| Compound | Symmetry | System | Method | Remark | Result |
|---|---|---|---|---|---|
| amorphous SiO2 surface with OH at an areal density of 4.1 nm⁻² | - | C atom (in C12H33HfN4; bonded to 3 H and C; C-C 1.53 Å; one of 3 alike) of reacted Hf(NEtMe)4 (turned into C12H33HfN4 (with H from the slab, on O)), coverage = 0.69/nm2 | PBEsol ΔSCF on r2SCAN+rVV10 geometries | not checked against measurements; one small patch, and a learned potential made the glass; the surface is metastable, as it has a lower form; other products may be lower | C 1s core-level shift (CLS) relative to the C atom with 3 H and one C as nearest neighbors in the free Hf(NEtMe)4 molecule -0.59 eV |
| elementary step NH3* + I* → NH2* + HI* on Al/Ni-terminated NiAl(110) | - | - | RPBE//rev-vdW-DF2 | - | reaction barrier referenced to the separately adsorbed reactants 2.02 eV |
| wurtzite AlN co-doped with Ga (16.7% of cation sites) and Gd (16.7% of cation sites) | - | fully relaxed Al32Ga8Gd8N48 supercell, one special quasi-random structure | LDA | the same calculation in r2SCAN+rVV10 missed its lab check | kt^2 7.9 % |
| rutile cell of 8 TiO2 formula units with 1 Ti replaced with Bi and 1 H inserted interstitially | - | lowest-energy configuration found, relaxed to zero stress, space group P1, parent rutile axes with a ≤ b | r2SCAN+rVV10 | this method missed its lab check; the cell is polar, so this may be a frozen ferroelectric's response; undoped rutile TiO2 comes out much too soft | soft-mode frequency (E ∥ a) 193 cm-1; frequency of the soft mode polarized along b 193 cm-1; c-axis soft-mode frequency 108 cm-1; fractional soft-mode contribution to ε_ion along a 0.13; Δε_soft/ε_ion along b 0.16; soft-mode fraction of the ionic dielectric tensor component ε_ion,cc 0.20 |
| Co substituting for Cu at the (211) twin boundary in θ-CuAl2 | - | solute coverage of 2.71 nm⁻² | r²SCAN | may include another fault beside the boundary | nearest-neighbor Co-Al distance (shortest) 2.38 angstrom; nearest-neighbor Co-Cu distance (shortest) 2.45 angstrom; change in grain boundary normal expansion with respect to the clean boundary -0.08 angstrom |
| clean α-Al2O3(0001) surface | - | surface Al atom (bonded to 3 O, and to C of the adsorbate; 0.7 Å above the adsorbate-free surface's top heavy atom) beside reacted SiMe3(OMe) (split into C3H9OSi (on Al and O) and CH3 (on Al)), coverage = 0.73/nm2 | r2SCAN ΔSCF on r2SCAN+rVV10 geometries | its lab check passed, but had no case like this; other products may be lower | aluminum 2p3/2 core-electron binding energy shift (ΔCEBE) from the same level in the substrate -0.71 eV; Al 2p3/2 XPS shift due to initial-state effects, measured from the substrate's own peak -0.96 eV; final-state (screening) contribution to the Al 2p3/2 binding energy shift from the substrate line 0.25 eV |
| amorphous SiBCN with 8% H (modelled as Si28B24N54C8H10) | - | reaction B-N + NH3 → B-NH2 + H-N of one molecule with one B-N bond, mean over 3 typical bonds | rev-vdW-DF2 on r2SCAN+rVV10 geometries | barely checked against measurements; the glass is a bond-switching model; this glass's gap and easiest reactions may be those of defects; probably about 0.2 eV too low, to judge by coupled cluster on molecules; at some sites the attacked bond doesn't fully break | ETS (vs. free gas + empty glass) 1.68 eV |
| the gas-phase dissociative ionization e⁻ + SiCl3(NH2) → SiCl2(NH2)⁺ + Cl + 2 e⁻ | - | - | PBE0-D3(BJ)//ωB97X-D3(BJ) | not checked against measurements | thermochemical onset at 0 K 11.72 eV |
| reaction IrH(PF3)4(g) + 10 Al(CH3)2Cl(g) + 13 H2(g) → IrAl(s) + 5 Al(CH3)Cl2(g) + 4 AlF3(g) + 15 CH4(g) + 4 PH3(g) | - | - | optB88-vdW//rev-vdW-DF2 | this method missed its lab check, putting depositions too far uphill | electronic energy of reaction -18.20 eV; Gibbs free energy of reaction at 200 °C and 1 bar partial pressure of each gas -18.97 eV; Gibbs free energy of reaction at 300 °C and 1 bar partial pressure of each gas -19.36 eV; Gibbs free energy of reaction at 400 °C and 1 bar partial pressure of each gas -19.70 eV |
| process SiF(OH)(g) + e⁻ → Si(OH)(g) + F⁺(g) + 2e⁻ | - | - | CCSD(T)//ωB97X-D3(BJ) | not checked against measurements | thermochemical onset at 0 K 23.86 eV |
| the gas-phase reaction Ti(OMe)4(thf) → Ti(OMe)4 + THF | - | thf: tetrahydrofuran | PBE0-D3(BJ) | not checked against measurements | ΔH_diss(298 K) of the bond 34.8 kJ/mol; ΔS_rxn at 298 K and 1 bar 188 J/(mol K) |
| Sb in place of one Rh atom 4.5 Å below the stepped Rh(211) surface | - | - | rev-vdW-DF2 | - | height of Sb relative to the top atomic plane of the clean surface -4.52 angstrom; deviation of the antimony atom from the regular lattice position 0.02 angstrom; r(Sb–nearest Rh) 2.72 angstrom; Bader charge of the antimony atom 0.73 e; greatest distance moved by a host atom 0.08 angstrom |
| wurtzite GaN co-doped with Sr (8.33% of cation sites) and Si (8.33% of cation sites) | - | fully relaxed Ga40Sr4Si4N48 supercell, one special quasi-random structure | HSE06 | not checked against measurements | lattice constant a 3.223 angstrom; c 5.247 angstrom |
| O-site N dopant in amorphous InGaZnO (In/Ga/Zn = 5/1/3) | - | nearest neighbors of the original O atom: Zn (1.99 Å), In (2.08 Å), Zn (2.12 Å), In (2.19 Å) | r²SCAN | a learned potential made the glass; not checked against measurements, and a related check on crystals missed; one site in one model; may include the glass's own relaxation | charge-state transition level (1+/1-) referenced to the VBM 0.74 eV |
| vacuum-separated HfO2 (001) slab containing 6 cation planes and constructed from the non-centrosymmetric orthorhombic structure (space group Pca2_1) | - | 1×2 slab, polar c axis, 1 added F⁻ at the positive face and as many F on O sites at the negative face per 52 Å² cell | one-shot HSE06 on r2SCAN+rVV10 orbitals and geometries | not checked against measurements; includes the effect of the field from its faces' net charge | surface excess energy per unit area, averaged over the top and bottom surfaces and referenced to the crystal and free HF and H2O at 0 K 1.435 J m-2; excess energy over the bulk monoclinic (P21/c) polymorph and free HF and H2O molecules at 0 K 462.9 meV per cation |
| LiNbO3-type lithium tantalate | - | Zn_i center | r2SCAN with HSE06 band edges | a lower state may be missing; the guest may have taken a host atom's site | no-phonon line energy for hole trapping by the defect in charge state +1 4.95 eV; reorganisation energy λ for hole capture by a centre of charge +1 0.65 eV; average phonon energy ⟨ħω⟩ for hole trapping at a defect of charge +1 87 meV; Huang–Rhys factor (lower bound) for hole capture in the +1 charge state 7.4; classical barrier for nonradiative hole capture in charge state +1 7.14 eV; FWHM at 300 K of the luminescence from hole capture by a centre of charge +1 0.58 eV |
| amorphous phase of In-Ga-Zn-O with 4:2:3 cation stoichiometry | - | 12 O atoms (those within 4 Å of the defect) at an O vacancy holding one H (charge +1; as H on metal; the missing O was bonded to 3 In; nearest metals In at 2.1 Å, In at 2.2 Å, In at 2.4 Å, In at 3.1 Å and In at 3.2 Å) | r²SCAN | not checked against measurements; a learned potential made the glass; without the cell's charged background, about 0.2 eV higher per unit of positive charge | average O 1s XPS binding-energy shift (initial-state approximation, referenced to the same atoms without the defect) 0.19 eV |
| c-silicon | - | (H_i + Sb_Si) complex, net magnetization 0 μB (q = +2), 1 μB (q = +1) | r2SCAN + one-dimensional multiphonon theory with HSE06 coupling | one charge is never the lowest (negative U); the pair isn't bound at some charges; from an extrapolated curve; other routes probably dominate; such values missed their lab check badly, and real capture can be far faster | σn (direct multiphonon, 300 K, q = +2) 1.1e-18 cm² |
| heavily chlorine-doped β-Ga2O3 (C2/m) with dopants occupying 2.78% of the oxygen sites (1.6×10²¹ atoms/cm³) | - | ordered array of neutral impurities, 3 nearest-neighbor Ga of which 1 tetrahedral, pure host's r2SCAN lattice, local symmetry Cs, spin-orbit coupling neglected | r²SCAN | the same calculation in HSE06 missed its lab check | Fermi level with the valence band maximum set to zero 4.314 eV; blue shift of the absorption edge 1.363 eV; electron effective mass from the plasma frequency 0.487 m_0; bare free-carrier plasmon energy 2.12 eV |
| the aqueous reaction H2O2 + GeH(OH)3 → H2O + Ge(OH)4 | - | undissociated molecules at 1 mol/L in pure water, no explicit solvent | DLPNO-CCSD(T)/CBS//B3LYP-D4 plus ωB97M-V/SMD solvation | checked against only a few measurements | G(products) − G(reactants) at 25 °C -384.4 kJ/mol |
| 3C-silicon carbide | F-43m, No. 216 | Ni_C center | HSE06 | - | shortest Ni–C bond length, q = +2 2.11 angstrom; Δr(Ni) from the lattice site, q = +2 1.38 angstrom; shortest Ni–Si bond length, q = +1 2.11 angstrom; Δr(Ni) from the lattice site, q = +1 0.24 angstrom; shortest Ni–Si bond length, q = 0 2.07 angstrom; Δr(Ni) from the lattice site, q = 0 0.33 angstrom |
| Ti3B4 | Immm, No. 71 | - | rev-vdW-DF2 | not checked against measurements | formation free energy at 200 °C including harmonic vibrational contributions -0.944 eV per atom; formation free energy at 300 °C including harmonic vibrational contributions -0.939 eV per atom; formation free energy at 400 °C including harmonic vibrational contributions -0.935 eV per atom |
| amorphous form of InGaZnO4 | - | O atom (bonded to 1 In, 1 Ga and 2 Zn; 3.19 Å from the defect) at an O vacancy holding one H (charge -1; as H on metal; the missing O was bonded to 2 In and 1 Zn; nearest metals In at 2.0 Å, In at 2.1 Å, Zn at 2.4 Å, Ga at 2.8 Å and Ga at 2.9 Å) | LAK on r2SCAN geometries | such values missed their lab check; a learned potential made the glass; metals trap two of the electrons, and in HSE06 such forms are almost never as stable as charge +1 | nuclear quadrupole coupling constant C_Q of ¹⁷O -2.63 MHz |
| Sr2TiO4 in the Ruddlesden-Popper structure | - | (001) film at -3% biaxial strain, space group Cmce, the ideal Ruddlesden-Popper cell's axes a ≤ b | PBEsol on r2SCAN+rVV10 geometries | not checked against measurements | mean Z*aa(Sr) 2.41 e; avg. Sr Born effective charge (BEC, bb component) 2.41 e; average c-axis Born charge of strontium 2.68 e; mean Z*aa(Ti) 7.33 e; avg. Ti Born effective charge (BEC, bb component) 7.33 e; average c-axis Born charge of titanium 4.81 e |
| the reaction Al(C2H5)3I* → Al(C2H5)3* + I* on Al/Sc-terminated Al3Sc(111) | - | - | r2SCAN+rVV10//rev-vdW-DF2 | the same calculation in rev-vdW-DF2 missed its lab check | intrinsic activation energy of the surface step, from the adsorbed reactant 0.08 eV |
| elementary step CH3C(C)O* + * → CH2C(C)O* + H* on Mo(321) | - | - | harmonic transition-state theory on RPBE//rev-vdW-DF2 | - | lg(k_fwd/s⁻¹) at 200 °C 6.5; lg(k_fwd/s⁻¹) at 300 °C 7.6; lg(k_fwd/s⁻¹) at 400 °C 8.4; log10 kb (s⁻¹ per site, unit coverages) at 300 °C 7.4 |
| rutile titanium dioxide | P42/mnm, No. 136 | Fe_Ti center, charge +1, spin 3/2, about C2v symmetry, nucleus: Ti with 6 O at 1.92 to 2.02 Å, 2.94 Å from the atom with the most spin, mean of 2 alike | PBEsol on HSE06 geometries | hardly checked against measurements for such a metal; this charge is never the stable one; the ground state is unsure | ⁴⁷Ti isotropic hyperfine coupling constant -3.19 MHz; A_dip(⁴⁷Ti) (A∥ = A_iso + 2A_dip) -0.55 MHz |
| disordered RuO2 layer on Ru(0001), with 3.8 OH per nm² (a model of ruthenium's native oxide) | - | tetrakis(dimethylamido)hafnium adsorbed on a full inhibitor layer of acetic acid (bound by AcOH + OH* → C2H3O2* + H2O; 3.8 per nm²), 1.57 nm² cell, gas at 10 Pa | transition-state theory on r2SCAN+rVV10 | not checked against measurements; one patch of a glass that a learned potential made; with estimated vibrations | log₁₀ of the equilibrium fractional surface coverage of the undissociated molecule at 250 °C, reactions excluded -5.3 |
| cleavage of the Al–O bond by NH3 in water for the Al(OH)2(H2O)-OAl(OH)2(H2O) cluster model of Al2O3 | - | pathway with the entering group first bound to the metal, at 1 M etchant with 3 more explicit waters | ωB97M-V/C-PCM//B3LYP-D4 | this method missed its lab check; the change with temperature is unreliable; the metal has fewer neighbors than in many solids, so may react far more easily than its film; the metal may hold too few waters; ωB97M-V's barriers on metals are below measured ones; forms with a further bridge, which can be much lower, were left out | log10(k_Eyring/s⁻¹) per bond at 80 °C with 1 mol/L etchant 4.9 |
| the gas-phase reaction BHCl2 → BHCl + Cl | - | - | optB88-vdW//PBE0-D3(BJ) | not checked against measurements | enthalpy of reaction at 298 K 496.6 kJ/mol |
| gaseous GeI⁻ | - | triplet, anion of: iodogermylidyne radical | ωB97X-D3(BJ) | - | zero-point vibrational energy 0.012 eV; vibrational constant ωe 187 cm-1 |
| gas-phase reaction CH3C(CH2)OH → CH2C(CH2)OH + H | - | - | a collision-limit estimate on CCSD(T)//PBE0-D3(BJ) with Lindemann falloff | not checked against measurements | log10 of the upper limit to the rate constant in s⁻¹ at 300 °C in 100 Pa of N2 -17.6 |